First-principles data

We ran G0W0@ωB97X-D3(BJ)//ωB97X-D3(BJ) on gaseous InMe3(CO) (name: carbonyltrimethylindium) (remark: not checked against measurements) and found that its binding energy of occupied level 2 (counted from the highest, with levels of like energy grouped) is 12.3 eV, its binding energy of occupied level 3 (counted from the highest, with levels of like energy grouped) is 13.4 eV, its binding energy of occupied level 4 (counted from the highest, with levels of like energy grouped) is 15.4 eV, its binding energy of occupied level 5 (counted from the highest, with levels of like energy grouped) is 17.6 eV, its binding energy of occupied level 6 (counted from the highest, with levels of like energy grouped) is 20.5 eV and its binding energy of occupied level 7 (counted from the highest, with levels of like energy grouped) is 21.1 eV.
When gaseous TeMe(NiPr2) (name: (diisopropylamido)(methyl)tellurium) is calculated with G0W0@ωB97X-D3(BJ)//ωB97X-D3(BJ) (remark: not checked against measurements), the binding energy of occupied level 2 (counted from the highest, with levels of like energy grouped) is 8.0 eV, the binding energy of occupied level 3 (counted from the highest, with levels of like energy grouped) is 10.6 eV, the binding energy of occupied level 4 (counted from the highest, with levels of like energy grouped) is 11.3 eV, the binding energy of occupied level 5 (counted from the highest, with levels of like energy grouped) is 11.5 eV, the binding energy of occupied level 6 (counted from the highest, with levels of like energy grouped) is 12.0 eV and the binding energy of occupied level 7 (counted from the highest, with levels of like energy grouped) is 12.5 eV.